DFT results

We ran DFT (r2SCAN) on La$_{5}$In$_{2}$Ga in #55 and found that its volume-specific absorption cross-section σ$_{abs}$/V of a small sphere in H₂O (400–700 nm) is 18 μm²/μm³ and its volume-specific absorption cross-section σ$_{abs}$/V of a small sphere in H₂O (700–1350 nm) is 4.5 μm²/μm³.
We ran r2SCAN+rVV10 on LaY$_{3}$Te$_{6}$ in #11 and found that its electric field gradient (EFG) V$_{zz}$ at lanthanum nuclei is -2.47 ×10²¹ V/m², its η of the EFG at La is 0.83, its modulus of the lanthanum nuclear quadrupole coupling e²Qq/h is 12.3 MHz and its La NQR frequency ν$_{NQR}$ (highest line) is 2.44 MHz.
We ran r2SCAN+rVV10 on K$_{2}$Al$_{2}$Sb$_{3}$ in #14 and found that its m$_{h}$* (∥ b) is 0.22 m_e and its hole effective mass along the a axis is 0.90 m_e.
When VF3 in C2/c is calculated with r2SCAN+U, the computed rate of change of the minimum vertical gap with the natural logarithm of volume is 1.96 eV, the relative change in magnetic moment per unit volumetric strain, (dM/M)/(dV/V) is 0.02 and the inverse volume compressibility is 23.9 GPa.
When SrCeGe$_{2}$O$_{7}$ in #5 is calculated with hybrid DFT (HSE06), the computed E$_{gap}$ is 4.09 eV.
We ran r2SCAN+rVV10 on NaLiPuCl$_{5}$ in #15 and found that its distance to the convex hull is 78 meV atom⁻¹, its cohesion energy is 3.87 eV/atom, its volumetric mass density is 3.47 g/cm^3 and its formation energy with SOC is -2.234 eV/atom.
We ran r2SCAN + spin-orbit coupling on GeP in #36 and found that its hole-band spin splitting is 3 meV and its CB spin splitting is 4 meV.
We ran DFT (r2SCAN) on Cr$_{2}$RuPt$_{9}$ in #123 and found that its Fermi-level density of states g(E$_{F}$) in the presence of SOC is 1.20 per eV per atom and its cohesion energy calculated with SO coupling is 5.14 eV/atom.
We ran DFT (r2SCAN) on ScRu$_{2}$Si$_{2}$ in #139 and found that its bulk resistivity times mean free path along the axis where the product is largest is 15.0 ×10⁻¹⁶ Ω m².
When ScPdAgAl in #216 is calculated with DFT (r2SCAN), the average volume per atom is 16.8 Å³ per atom.
We ran DFT (r2SCAN) on CaAg$_{2}$MgCl$_{6}$ in #146 and found that its conduction-band effective mass parallel to the ab plane is 0.40 m_e and its electron effective mass along the c axis is 0.44 m_e.
We ran r2SCAN+rVV10 shifted to the HSE06 gap on C$_{10}$H$_{14}$O in #36 and found that its energy at which direct absorption first reaches 1 per micrometre is 6.78 eV, its computed absorption onset energy minus bandgap is 1.60 eV, its energy at which direct absorption first reaches 10 per micrometre is 6.88 eV, its direct optical absorption coefficient α at λ = 589 nm is 0.00 per μm and its η$_{max}$ of an ideal 0.5 μm thick solar cell (direct transitions only) is 0.0 %.
We ran DFT (r2SCAN) on ZrPt$_{5}$Ga in #123 and found that its Zr 4d projected DOS at the Fermi level (states/eV per Zr atom) is 0.17, its Pt 5d projected DOS at the Fermi level (states/eV per Pt atom) is 0.24, its Ga 4s projected DOS at the Fermi level (states/eV per Ga atom) is 0.024 and its Ga 4p projected DOS at the Fermi level (states/eV per Ga atom) is 0.13.
When GdY$_{2}$PtAu$_{2}$In$_{3}$ in #38 is calculated with DFT (r2SCAN), the In 5p projected DOS at the Fermi level (states/eV per In atom) is 0.38.
When ScMnRh$_{2}$ in #225 is calculated with DFT (r2SCAN), the average volume per atom is 15.2 Å³ per atom.
We ran DFT (r2SCAN) on TiNbPt$_{2}$ in #65 and found that its Fermi-level density of states g(E$_{F}$) in the presence of SOC is 0.56 per eV per atom and its cohesion energy calculated with SO coupling is 6.14 eV/atom.